Calculations on an O atom (bonded to 1 In and 2 Ga; 3.59 Å from the defect) at interstitial H (charge -1; as a hydroxyl; nearest metals Ga at 2.4 Å, Zn at 2.6 Å, In at 2.8 Å, Ga at 3.1 Å and Zn at 3.3 Å) in a-InGaZnO4 with r²SCAN (remark: not checked against measurements; a learned potential made the glass; metals trap two of the electrons, and in HSE06 such forms are almost never as stable as charge +1; includes a lasting rearrangement of the glass; without the cell's charged background, about 0.2 eV higher per unit of positive charge; with the core hole its sign may differ) yield an initial-state ΔBE(O 1s) vs. the O mean in the defect-free film of -0.71 eV and a change in the atom's initial-state O 1s binding energy on introducing the defect of -0.13 eV.
With optB88-vdW//rev-vdW-DF2, we obtain for Hf(HCl)(NH2)Cl3/HfN(100) with mixed Hf/N termination (remark: the same calculation in rev-vdW-DF2 missed its lab check; the program warned about an electronic state; some starts fell apart, so it may be short-lived) an E_f (vs. Hf(s), HCl(g), NH3(g), H2(g)) of -10.02 eV.
Calculations on a parallel bilayer of BN in Ab Bc stacking (at +4% biaxial strain, sites lettered from the bottom, anions in capitals) with rev-vdW-DF2 with spin-orbit coupling (remark: not checked against measurements) yield an interlayer electrostatic potential difference (top minus bottom, averaged over each layer's atoms) of 158.1 mV.
Calculations on wurtzite-structure Al0.75Sc0.25N with 4.17% of its cation sites occupied by La (0 GPa, one Al34Sc12La2N48 quasirandom supercell, spatially uniform +P to −P switching through P6_3/mmc) with PBEsol (remark: the same calculation in r2SCAN+rVV10 missed its lab check; real films switch at far lower fields) yield a forward-switching intrinsic Ec, from the steepest gradient of the energy–polarization path of 16.5 MV/cm and an intrinsic Ec from the steepest slope of the path (backward) of 15.8 MV/cm.
Calculations on an O atom (bonded to 1 In and 2 Ga; 3.66 Å from the defect) at interstitial H (charge -1; as H on metal; nearest metals In at 1.8 Å, Ga at 2.3 Å, Ga at 2.9 Å, In at 3.0 Å and Ga at 3.2 Å) in a-InGaO (In:Ga = 1:1) with r²SCAN (remark: such values missed their lab check; a learned potential made the glass; usually not the lowest form at this charge) yield a ¹⁷O QCC (C_Q) of 5.25 MHz and a quadrupole asymmetry parameter η of 0.33.
Calculations on the reactant complex of the gas-phase protolysis MoH2Cp2 + HCl → MoHCp2Cl + H2 (multiplicity: singlet) with ωB97X-D3(BJ) yield an internuclear distance R(H–H) of the bond created by the reaction of 1.68 Å and a bond order (Mayer) of the H-H bond created by the reaction of 0.04.
Calculations on the gas-phase reaction InH2(iPr) → InH3 + propene with transition-state theory on PBE0-D3(BJ) (remark: not checked against measurements) yield a log10(k∞/s⁻¹) at 200 °C of -2.9, a log10(k∞/s⁻¹) at 300 °C of -0.2 and a log10(k∞/s⁻¹) at 400 °C of 1.8.
With PBEsol, we obtain for Sr-site-substituted SrTiO3 in the perovskite structure (1 Ba per 4 f.u.) (P4mm film in (001) orientation, strained -1% along both in-plane directions) (remark: not checked against measurements; for one orientation of the dopants; its symmetry isn't settled) a lowest optical phonon frequency at q = 0 (20-atom cell, no non-analytic correction) of 29 1/cm and a maximum optical phonon frequency at Γ (20-atom cell, LO–TO splitting neglected) of 826 1/cm.
Calculations on the reaction Al* + 3 F* + 2 pyridine(g) → Al vacancy + AlF3(py)2(g) (py = pyridine) at a top Al atom (originally bonded to 5 F) on α-AlF3(01-12) at its fivefold site (1.92 nm² cell) with rev-vdW-DF2//r2SCAN+rVV10 (remark: not checked against measurements) yield a net reaction energy per atom removed of 2.16 eV.
Calculations on AlCl3 on fluorinated bixbyite Y2O3(111) (3.1 bridging F/nm²) (molecularly adsorbed at 0.52 per nm²) with rev-vdW-DF2//r2SCAN+rVV10 (remark: not checked against measurements; counts from the monomer, though the vapour can be largely dimers) yield a ΔE_ads (negative means binding) of -3.18 eV.
With RPBE//r2SCAN+rVV10, we obtain for the reaction Mn(CH3)* + Cl* → Mn vacancy + MnCl(CH3)(g) at a top Mn atom (originally bonded to 5 Cl) on (10-14) facet of MnCl2 (1.58 nm² surface cell) (remark: not checked against measurements) a desorption energy (E_des) of the etch product of 0.50 eV.
With r2SCAN+rVV10//rev-vdW-DF2, we obtain for splitting of chemisorbed SiBr2I into adsorbed SiBrI and a bromine adatom on Si-terminated Mo3Si(110) (remark: the same calculation in rev-vdW-DF2 missed its lab check) a forward activation barrier from the adsorbed reactant of 0.30 eV.
Calculations on the splitting of adsorbed IrCl into iridium and chlorine adatoms on the (111) face of iridium already covered with 9.7 oxygen atoms per square nanometer (surface cell area 1.03 nm²) with rev-vdW-DF2 (remark: this method missed its lab check on clean surfaces' barriers; the barrier may be too high, as the path starts above the reactants' lowest state; the saddle has no imaginary mode on a rigid slab; the layer rearranges into a higher form than its reference, and a lower one may exist; the search may have missed a lower arrangement of the layer) yield a transition-state destabilisation relative to the clean surface, both energies referenced to the gas (positive = less stable) of 1.38 eV.
With HSE06 on r2SCAN geometries, we obtain for a Ga atom (bonded to 4 O; 3.64 Å from the defect) at an O vacancy holding one H (charge +1; as H on metal; the missing O was bonded to 2 In and 1 Ga; nearest metals Ga at 1.7 Å, In at 2.2 Å, In at 2.3 Å, Zn at 2.7 Å and Zn at 3.5 Å) in amorphous In-Ga-Zn-O (In:Ga:Zn = 4:2:3) (remark: such values missed their lab check; a learned potential made the glass) a ⁷¹Ga QCC (C_Q) of 13.1 MHz.
Calculations on brittle cleavage parallel to the (210) crystallographic plane of cubic table salt (NaCl) in Fm-3m (separated between two adjacent mixed Na–Cl layers, originally 1.25 Å apart) with HSE06 on r2SCAN geometries (remark: not checked against measurements) yield a relaxed W_sep (1×1 cell, total for the two surfaces) of 0.517 J/m^2.
Calculations on AlClF2/IrAl(110) with mixed Al/Ir termination with r2SCAN+rVV10//rev-vdW-DF2 (remark: the same calculation in rev-vdW-DF2 missed its lab check) yield a binding energy to the surface (negative if bound) of -2.47 eV and an E_f (vs. Al(s), HCl(g), HF(g), H2(g)) of -6.05 eV.
With r2SCAN+rVV10, we obtain for a surface Si atom (bonded to 4 Ni and Si, and to Cl of the adsorbate; 0.1 Å above the adsorbate-free surface's top heavy atom) beside reacted BCl3 (split into BCl2 (on Ni and Si) and Cl (on Si)) on clean NiSi(010) surface (indexed in Pnma with b as the shortest axis) (adsorption density 0.89 nm⁻²) (remark: the thin slab distorts; the surface is metastable, as it has a lower form; other products may be lower) a min. Si-Ni bond distance of 2.29 Å, a maximum bond distance r_max(Si–Ni) of 2.40 Å, a d_Si-Si of 2.52 Å and a silicon–chlorine bond distance to the adsorbate of 2.10 Å.
Calculations on the reaction OH* + MeSO3H → O3SMe* + H2O (surface group's replacement) on hydroxylated ZnO (wurtzite) (0001), 5.6 bridging OH/nm^2 (1.08 nm² surface cell) with r2SCAN+rVV10 (remark: not checked against measurements; the polar slab has an unscreened field) yield an E(separated products, best site found) − E(separated reactants) of -1.79 eV.
Calculations on the second transition state in the aqueous oxidation of the Ge-Si bond of Ge(OSiH3)3-SiH3 (a cluster model of SiGe under its native oxide) by HO2⁻ (3 further explicit waters, etchant at 1 mol/L, multistep oxidation; at this point: Si-O forms and Ge-O breaks) with B3LYP-D4/C-PCM yield a Ge–Si distance to the leaving group of 2.368 Å and an imaginary frequency magnitude of 69 1/cm.
Calculations on N on Si's site in beta-Si3N4 in P63/m (net spin 1 μB at charge +2 and 0 μB at charge +1) with r²SCAN (remark: one charge would lose its carrier to a band) yield a ΔQ (+2/+1) of 4.16 amu^½ Å and a largest atomic displacement between the +2 and +1 charge states of 0.72 Å.
Calculations on the gas-phase dissociative ionization e⁻ + Si(tBu)F2 → Si(tBu)F⁺ + F + 2 e⁻ with r2SCAN-D4//ωB97X-D3(BJ) (remark: not checked against measurements) yield a 0 K thermochemical threshold energy of 13.26 eV.
Calculations on oxygen interstitial (O_i) in a-In-Ga-Zn-O with In:Ga:Zn = 1:3:2 (at a site where it rests at charge 0 as a peroxide ion, with O bonded to Ga at 1.88 Å, Zn at 2.08 Å, and O bonded to Ga at 1.84 Å) with HISS (remark: a learned potential made the glass; not checked against measurements, and a related check on crystals missed; a single hole may be bound too weakly; one site in one model) yield a correlation energy U including structural relaxation of -0.38 eV.
With r2SCAN+rVV10, we obtain for (diisopropylamino)silane adsorbed on clean Cu(111) surface (0.88 nm² supercell) a supercell dipole moment change due to adsorption, positive when the positive end points to the vacuum of 0.57 e Å, a Δφ on adsorption of -1.17 eV, a ZPE correction to E_ads of -0.06 eV and an adsorption entropy from harmonic vibrational frequencies at 250 °C and 1 bar of -203 J/(mol K).
Calculations on the elementary step SiH3N(CH3)2* → N(CH3)2* + SiH3* on Si-terminated RhSi(011) in the MnP structure (b < a < c setting) with r2SCAN+rVV10//rev-vdW-DF2 (remark: the same calculation in rev-vdW-DF2 missed its lab check; it probably has a faster way to split) yield a forward activation barrier from the adsorbed reactant of 0.78 eV and an ETS relative to the gas-phase reactant of -1.20 eV.
Calculations on SiF2(a) → SiF(a) + F(a) on CoSi(100)-Co/Si with optB88-vdW//rev-vdW-DF2 (remark: the same calculation in rev-vdW-DF2 missed its lab check) yield a forward activation barrier from the adsorbed reactant of 0.81 eV and an ETS relative to the gas-phase reactant of -1.30 eV.
Calculations on cyclo[CH2CH2CH2CH2CH2]* + * → cyclo[CH2CH2CH2CH2CH]* + H* over Rh(211) with r2SCAN+rVV10//rev-vdW-DF2 (remark: the same calculation in rev-vdW-DF2 missed its lab check; the slab's lower magnetic state isn't used) yield a forward activation barrier from the adsorbed reactant of 0.26 eV and an ETS relative to the gas-phase reactant of -0.63 eV.
Calculations on a Ga atom (bonded to 4 O; 3.65 Å from the defect) at an O vacancy (charge 0; the missing O was bonded to 3 In and 1 Ga; nearest metals In at 1.8 Å, Ga at 1.9 Å, In at 2.6 Å, In at 3.4 Å and In at 3.6 Å) in amorphous In-Ga-Zn-O (In:Ga:Zn = 2:1:1) with LAK on r2SCAN geometries (remark: such values missed their lab check; a learned potential made the glass) yield a ⁷¹Ga QCC (C_Q) of 20.1 MHz.
With r2SCAN+rVV10 with HSE06 band edges, we obtain for interstitial Ni in 2H-WSe2 in P63/mmc (remark: a lower state may be missing; such peaks were too low in GaN) an emission maximum assuming radiative electron capture by a center of charge +1 of 1.30 eV.
With r2SCAN+rVV10, we obtain for the etch step (*Si)2(*SiH)SiH + HBr(g) → (*Si)(*SiH)SiHBr + *SiH (HBr breaking the Si-Si back bond) on Si(100)-(2×1):H with one H on each dimer atom (1.18 nm² surface cell) a ZPE correction to E_ads before reaction of 0.02 eV and a ZPE(product) − ZPE(separated reactants) of 0.07 eV.
With PBE0-D3(BJ) on r2SCAN+rVV10 geometries, we obtain for the reaction Nb-O + H2O → Nb-OH + H-O of one molecule with one Nb-O bond in amorphous Nb2O5 (at one 2.05 Å bond picked as typical, with the attacked Nb bonded to 7 O, and the leaving O to 2 Nb at an angle of 110° to the bond) (remark: barely checked against measurements; a learned potential made the glass; other bonds change too; probably about 0.2 eV too low, to judge by coupled cluster on molecules; the search is unsure in glasses with a metal; the attacked bond doesn't fully break) a ΔE‡ (relative to the separated gas molecule and glass) of 0.78 eV.
Calculations on the gas-phase reaction Pt(C5Me5)Me3 → PtMe3 + C5Me5 with a collision-limit estimate on ωB97M-V//PBE0-D3(BJ) (remark: not checked against measurements) yield a log10 of the upper-bound first-order rate constant (s⁻¹) in the high-pressure limit at 200 °C of -13.2, a log10 of the upper-bound first-order rate constant (s⁻¹) in the high-pressure limit at 300 °C of -7.2 and a log10 of the upper-bound first-order rate constant (s⁻¹) in the high-pressure limit at 400 °C of -3.0.
Calculations on hexagonal MgAuGa in P-62m (r2SCAN-relaxed structure) with LAK + Boltzmann transport with a constant relaxation time (remark: the same calculation in r2SCAN missed its lab check on Hall coefficients for a constant mean free path; the mean Hall coefficient's sign depends on the scattering that is assumed) yield a weak-field ordinary Hall coefficient at 295 K with the magnetic field along the a axis of 0.750 ×10⁻¹⁰ m³/C, a low-field ordinary Hall coeff. (295 K, B ∥ c, n-type negative) of 3.67 ×10⁻¹⁰ m³/C and an orientationally averaged weak-field ordinary Hall coefficient at 295 K of 1.73 ×10⁻¹⁰ m³/C.